Compound	System	Functional	Remark	Result
clean (111) surface of platinum	reaction [C4H9O3P]H* + MoO2Cl2 → [C4H9O3P]MoO2Cl* + HCl at a full inhibitor layer of butylphosphonic acid (bound by BuPO3H2 → PC4H10O3* + ½ H2; 4.8 per nm²), surface cell area 1.67 nm², p = 10 Pa	transition-state theory on r²SCAN+rVV10	not checked against measurements; a chelated product may be lower; with estimated vibrations	log10 of the net turnover frequency in s⁻¹ at 250 °C, neglecting competing reactions -2.2; log10 of the net turnover frequency in s⁻¹ at 400 °C, neglecting competing reactions -1.8; log10 of the net turnover frequency in s⁻¹ at 550 °C, neglecting competing reactions -1.5
amorphous HfO2 with 6.7 F per nm²	reaction Ru(EtCp)2 → Ru(EtCp)* + EtCp* (Ru(EtCp)2 = bis(ethylcyclopentadienyl)ruthenium) at a full inhibitor layer of aniline (bound by aniline → aniline*; 3.3 per nm²), 1.19 nm² cell, gas at 10 Pa	transition-state theory on optB88-vdW//r²SCAN+rVV10	not checked against measurements; from a constrained structure, not a true saddle; one patch of a glass that a learned potential made; the final products' energy is unknown; the slab has a lower form; with estimated vibrations	log10 of the net turnover frequency in s⁻¹ at 150 °C, neglecting competing reactions -42.7; log10 of the net turnover frequency in s⁻¹ at 250 °C, neglecting competing reactions -34.7; log10 of the net turnover frequency in s⁻¹ at 350 °C, neglecting competing reactions -29.3
clean (100) surface of TiN	reaction Mo(cht)(CO)3 → C10H7MoO3* + H* (by C-H scission, on the surface's metal atoms; Mo(cht)(CO)3 = tricarbonyl(cycloheptatriene)molybdenum) at a full inhibitor layer of trimethoxy(propyl)silane (bound by Si(nPr)(OMe)3 → SiC5H13O2* + CH3O*; 1.7 per nm²), less one molecule per cell,, surface cell area 1.78 nm², p = 10 Pa	transition-state theory on r²SCAN+rVV10	not checked against measurements; assumes that the H is carried off; from a constrained structure, not a true saddle; its electronic state is in doubt; with estimated vibrations	log10 of the net turnover frequency in s⁻¹ at 150 °C, neglecting competing reactions -9.3; log10 of the net turnover frequency in s⁻¹ at 250 °C, neglecting competing reactions -5.1; log10 of the net turnover frequency in s⁻¹ at 350 °C, neglecting competing reactions -2.3
amorphous SiO2 surface with an OH density of 4.1 nm⁻²	reaction O-H* + Ru(acac)3 → O-Ru(acac)2* + Hacac (Ru(acac)3 = tris(acetylacetonato)ruthenium) at a full inhibitor layer of (dimethylamino)trimethylsilane (bound by SiMe3(NMe2) + H* → SiC3H9* + C2H7N; 2.8 per nm²), less one molecule per cell,, surface cell area 1.45 nm², p = 10 Pa	transition-state theory on r²SCAN+rVV10	not checked against measurements; crowded by its periodic images; from a constrained structure, not a true saddle; one patch of a glass that a learned potential made; the slab has a lower form; the top may be a constrained point on the way into the layer; with estimated vibrations	log10 of the net turnover frequency in s⁻¹ at 150 °C, neglecting competing reactions -14.9; log10 of the net turnover frequency in s⁻¹ at 250 °C, neglecting competing reactions -13.0; log10 of the net turnover frequency in s⁻¹ at 350 °C, neglecting competing reactions -11.6
bare NiAl(110)	reaction HfCl4 → HfCl3* + Cl* at a full inhibitor layer of butanethiol (bound by BuSH → C4H9S* + ½ H2; 6.5 per nm²), 0.92 nm² cell, gas at 10 Pa	transition-state theory on rev-vdW-DF2//r²SCAN+rVV10	not checked against measurements; an inhibitor lifts off the surface, over an unknown barrier; from a constrained structure, not a true saddle; includes a rearrangement of the surface; its electronic state is in doubt; the final products' energy is unknown; the inhibitors move aside, over an unknown barrier; with estimated vibrations	log10 of the net turnover frequency in s⁻¹ at 150 °C, neglecting competing reactions -34.7; log10 of the net turnover frequency in s⁻¹ at 250 °C, neglecting competing reactions -28.1; log10 of the net turnover frequency in s⁻¹ at 350 °C, neglecting competing reactions -23.6
clean (111) surface of copper	reaction C6H9* + H2 → BuCCH + H* at a full inhibitor layer of 1-hexyne (bound by BuCCH → C6H9* + ½ H2; 6.1 per nm²), surface cell area 1.48 nm², p = 10 Pa	transition-state theory on optB88-vdW//r²SCAN+rVV10	r2SCAN+rVV10 missed its lab check on layers' densities and losses; a higher saddle may lie on the way; a lower path may exist	log10 of the net turnover frequency in s⁻¹ at 150 °C, neglecting competing reactions -13.3; log10 of the net turnover frequency in s⁻¹ at 250 °C, neglecting competing reactions -10.2; log10 of the net turnover frequency in s⁻¹ at 350 °C, neglecting competing reactions -8.1; log10 of the net turnover frequency in s⁻¹ at 450 °C, neglecting competing reactions -6.5
bare W(110)	reaction Zr(NMe2)4 → Zr(NMe2)3* + NMe2* (Zr(NMe2)4 = tetrakis(dimethylamido)zirconium) at a full inhibitor layer of butanethiol (bound by BuSH → C4H9S* + ½ H2; 6.1 per nm²), less one molecule per cell,, 1.48 nm² cell, gas at 10 Pa	transition-state theory on r²SCAN+rVV10	not checked against measurements; a surface atom is drawn up, over an unknown barrier; from a constrained structure, not a true saddle; the final products' energy is unknown; the reference layer relaxed to a lower form; with estimated vibrations	log10 of the net turnover frequency in s⁻¹ at 150 °C, neglecting competing reactions -63.7; log10 of the net turnover frequency in s⁻¹ at 250 °C, neglecting competing reactions -52.8; log10 of the net turnover frequency in s⁻¹ at 350 °C, neglecting competing reactions -45.3
H/Ge(100)-(2×1) at one H per dimer atom	reaction Ge-H* + HfCl4 → Ge-Cl* + HfHCl3, surface cell area 1.28 nm², p = 10 Pa	transition-state theory on rev-vdW-DF2//r²SCAN+rVV10	this method missed its lab check on sticking probabilities	log10 of the net turnover frequency in s⁻¹ at 150 °C, neglecting competing reactions -9.3; log10 of the net turnover frequency in s⁻¹ at 250 °C, neglecting competing reactions -7.0; log10 of the net turnover frequency in s⁻¹ at 350 °C, neglecting competing reactions -5.8; log10 of the net turnover frequency in s⁻¹ at 450 °C, neglecting competing reactions -5.0
amorphous MoO3 with 4.1 OH per nm² (a model of molybdenum's native oxide)	reaction O-H* + HfCl4 → O-HfCl3* + HCl at a full inhibitor layer of bis(dimethylamino)dimethylsilane (bound by SiMe2(NMe2)2 + H* → SiC4H12N* + C2H7N; 2.0 per nm²), less one molecule per cell,, 1.46 nm² cell, gas at 10 Pa	transition-state theory on optB88-vdW//r²SCAN+rVV10	not checked against measurements; an unconfirmed saddle; one patch of a glass that a learned potential made; with estimated vibrations	log10 of the net turnover frequency in s⁻¹ at 150 °C, neglecting competing reactions 4.2; log10 of the net turnover frequency in s⁻¹ at 250 °C, neglecting competing reactions 4.1; log10 of the net turnover frequency in s⁻¹ at 350 °C, neglecting competing reactions 4.1
clean (0001) surface of ruthenium	reaction NiCp2 → C10H9Ni* + H* (by C-H scission; NiCp2 = bis(cyclopentadienyl)nickel) at a full inhibitor layer of aniline (bound by aniline → C6H6N* + ½ H2; 1.9 per nm²), less one molecule per cell,, surface cell area 1.57 nm², p = 10 Pa	transition-state theory on optB88-vdW//r²SCAN+rVV10	not checked against measurements; a higher saddle may lie on the way; assumes that the H is carried off; with estimated vibrations	log10 of the net turnover frequency in s⁻¹ at 150 °C, neglecting competing reactions 4.3; log10 of the net turnover frequency in s⁻¹ at 250 °C, neglecting competing reactions 4.2; log10 of the net turnover frequency in s⁻¹ at 350 °C, neglecting competing reactions 4.2
amorphous Si3N4 with surface densities of 4.3 NH2 and 4.3 NH per nm²	reaction C8H18O3P* + H2 → OctPO3H2 + H* at a full inhibitor layer of octylphosphonic acid (bound by OctPO3H2 + NH2* → PC8H18O3* + NH3; 4.3 per nm²), surface cell area 1.16 nm², p = 10 Pa	transition-state theory on HSE06-D3(BJ)//r²SCAN+rVV10	r2SCAN+rVV10 missed its lab check on layers' densities and losses; its edge-sharing tetrahedra may be unusually reactive; one patch of a glass that a learned potential made; the slab has a lower form	log10 of the net turnover frequency in s⁻¹ at 150 °C, neglecting competing reactions -29.0; log10 of the net turnover frequency in s⁻¹ at 250 °C, neglecting competing reactions -22.8; log10 of the net turnover frequency in s⁻¹ at 350 °C, neglecting competing reactions -18.6; log10 of the net turnover frequency in s⁻¹ at 450 °C, neglecting competing reactions -15.6
clean (0001) surface of cobalt	reaction HfCp2Me2 → Hf(C5H5)2Me* + Me* (HfCp2Me2 = bis(cyclopentadienyl)dimethylhafnium), surface cell area 0.84 nm², p = 10 Pa	transition-state theory on rev-vdW-DF2//r²SCAN+rVV10	this method missed its lab check on sticking probabilities; an approximate top, which may be no true saddle; crowded by its periodic images; the product can fall back, so it assumes a further step that takes 1 s; with estimated vibrations	log10 of the net turnover frequency in s⁻¹ at 150 °C, neglecting competing reactions 3.1; log10 of the net turnover frequency in s⁻¹ at 250 °C, neglecting competing reactions -0.6; log10 of the net turnover frequency in s⁻¹ at 350 °C, neglecting competing reactions -3.1; log10 of the net turnover frequency in s⁻¹ at 450 °C, neglecting competing reactions -4.8
clean (111) surface of rhodium	reaction MoCl5 → MoCl4* + Cl* at a full inhibitor layer of (dimethylamino)trimethylsilane (bound by SiMe3(NMe2) → SiC5H14N* + ½ H2; 2.0 per nm²), less one molecule per cell,, surface cell area 0.99 nm², p = 10 Pa	transition-state theory on optB88-vdW//r²SCAN+rVV10	not checked against measurements; its electronic state is in doubt; r2SCAN+rVV10's magnetism here may be an artefact; with estimated vibrations	log10 of the net turnover frequency in s⁻¹ at 250 °C, neglecting competing reactions 4.1; log10 of the net turnover frequency in s⁻¹ at 400 °C, neglecting competing reactions 4.1; log10 of the net turnover frequency in s⁻¹ at 550 °C, neglecting competing reactions 4.0
wurtzite CoO(0001) with 5.7 bridging OH per nm² (a model of cobalt's native oxide)	reaction O-H* + Ru(tmm)(CO)3 → O-Ru(CO)3(tmm·H)* (Ru(tmm)(CO)3 = tricarbonyl(trimethylenemethane)ruthenium) at a full inhibitor layer of ethanol (bound by EtOH + OH* → C2H5O* + H2O; 5.7 per nm²), less one molecule per cell,, 1.40 nm² cell, gas at 10 Pa	transition-state theory on optB88-vdW//r²SCAN+rVV10	not checked against measurements; a higher saddle may lie on the way; a product has no bond to the surface, and might desorb; a surface atom is drawn up, over an unknown barrier; from a constrained structure, not a true saddle; other bonds change too; the constraint may raise the top; the product can fall back, so it assumes a further step that takes 1 s; this method nearly closes the oxide's gap; with estimated vibrations	log10 of the net turnover frequency in s⁻¹ at 150 °C, neglecting competing reactions -27.2; log10 of the net turnover frequency in s⁻¹ at 250 °C, neglecting competing reactions -24.1; log10 of the net turnover frequency in s⁻¹ at 350 °C, neglecting competing reactions -22.4
bare cubic TaN(100), distorted	reaction Hf(NMe2)4 → C8H23HfN4* + H* (by C-H scission, with the H going to the surface's N; Hf(NMe2)4 = tetrakis(dimethylamido)hafnium), 1.54 nm² cell, gas at 10 Pa	transition-state theory on optB88-vdW//r²SCAN+rVV10	r2SCAN+rVV10 missed its lab check on sticking probabilities; a structure isn't fully relaxed; includes a rearrangement of the surface; its electronic state is in doubt; the ideal slab's distortion is peculiar to this cell; the product can fall back, so it assumes a further step that takes 1 s; with estimated vibrations	log10 of the net turnover frequency in s⁻¹ at 150 °C, neglecting competing reactions -15.7; log10 of the net turnover frequency in s⁻¹ at 250 °C, neglecting competing reactions -13.1; log10 of the net turnover frequency in s⁻¹ at 350 °C, neglecting competing reactions -11.3; log10 of the net turnover frequency in s⁻¹ at 450 °C, neglecting competing reactions -10.1
Si(100)(2×1) saturated with one OH/H pair per dimer (all OH on one side of the row)	reaction O-H* + RuCp2 → O-Ru(C5H5)* + CpH (RuCp2 = bis(cyclopentadienyl)ruthenium), surface cell area 1.18 nm², p = 10 Pa	transition-state theory on rev-vdW-DF2//r²SCAN+rVV10	this method missed its lab check on sticking probabilities; an upper limit; with estimated vibrations	log10 of the net turnover frequency in s⁻¹ at 150 °C, neglecting competing reactions -16.1; log10 of the net turnover frequency in s⁻¹ at 250 °C, neglecting competing reactions -12.7; log10 of the net turnover frequency in s⁻¹ at 350 °C, neglecting competing reactions -10.6; log10 of the net turnover frequency in s⁻¹ at 450 °C, neglecting competing reactions -9.2
amorphous Al2O3 surface with an OH density of 7.2 nm⁻²	reaction C10H23Si* + H2 → C10H24Si + H* at a full inhibitor layer of (dimethylamino)dimethyl(octyl)silane (bound by SiMe2(nOct)(NMe2) + H* → SiC10H23* + C2H7N; 2.7 per nm²), surface cell area 1.11 nm², p = 10 Pa	transition-state theory on ωB97M-V//r²SCAN+rVV10	r2SCAN+rVV10 missed its lab check on layers' densities and losses; a lower path may exist; crowded by its periodic images; includes a surface proton's move; one patch of a glass that a learned potential made; other bonds change too; the loss may only thin the layer; the slab has a lower form; with estimated vibrations	log10 of the net turnover frequency in s⁻¹ at 150 °C, neglecting competing reactions -26.2; log10 of the net turnover frequency in s⁻¹ at 250 °C, neglecting competing reactions -20.8; log10 of the net turnover frequency in s⁻¹ at 350 °C, neglecting competing reactions -17.0; log10 of the net turnover frequency in s⁻¹ at 450 °C, neglecting competing reactions -14.4
(0001)-oriented hexagonal La2O3 with a hydroxyl-terminated surface carrying 10.0 OH sites per nm²	reaction MoO2Cl2 → MoO2Cl* + Cl* at a full inhibitor layer of butanethiol (bound by BuSH + OH* → C4H9S* + H2O; 5.8 per nm²), surface cell area 1.20 nm², p = 10 Pa	transition-state theory on r²SCAN+rVV10	not checked against measurements; from a constrained structure, not a true saddle; includes a rearrangement of the surface; other bonds change too; the product can fall back, so it assumes a further step that takes 1 s; the slab has a lower form; the surface has many forms, and lower ones may exist; with estimated vibrations	log10 of the net turnover frequency in s⁻¹ at 250 °C, neglecting competing reactions -23.7; log10 of the net turnover frequency in s⁻¹ at 400 °C, neglecting competing reactions -21.6; log10 of the net turnover frequency in s⁻¹ at 550 °C, neglecting competing reactions -20.3
OH/4H-SiC(0001) (one OH on every first-layer Si)	reaction O-H* + Hf(NEtMe)4 → O-Hf(NEtMe)3* + HNEtMe (Hf(NEtMe)4 = tetrakis(ethylmethylamido)hafnium), surface cell area 1.80 nm², p = 10 Pa	transition-state theory on HSE06-D3(BJ)//r²SCAN+rVV10	r2SCAN+rVV10 missed its lab check on sticking probabilities; on the hexagonally stacked one of this polytype's two terraces	log10 of the net turnover frequency in s⁻¹ at 150 °C, neglecting competing reactions 3.9; log10 of the net turnover frequency in s⁻¹ at 250 °C, neglecting competing reactions 2.8; log10 of the net turnover frequency in s⁻¹ at 350 °C, neglecting competing reactions 1.9; log10 of the net turnover frequency in s⁻¹ at 450 °C, neglecting competing reactions 1.2
amorphous TiO2 surface with an OH density of 4.1 nm⁻²	reaction O-H* + Ru(EtCp)(dmpd) → O-Ru(EtCp)* + Hdmpd (Ru(EtCp)(dmpd) = (2,4-dimethylpentadienyl)(ethylcyclopentadienyl)ruthenium), surface cell area 1.46 nm², p = 10 Pa	transition-state theory on rev-vdW-DF2//r²SCAN+rVV10	this method missed its lab check on sticking probabilities; a lower path may exist; an upper limit; one patch of a glass that a learned potential made	log10 of the net turnover frequency in s⁻¹ at 150 °C, neglecting competing reactions 0.6; log10 of the net turnover frequency in s⁻¹ at 250 °C, neglecting competing reactions 1.0; log10 of the net turnover frequency in s⁻¹ at 350 °C, neglecting competing reactions 0.6; log10 of the net turnover frequency in s⁻¹ at 450 °C, neglecting competing reactions 0.3